- Ni3Al2Si3 (R-3m), (10-11) surface, no spin: r²SCAN E$_{surf}$ 1.62 J/m²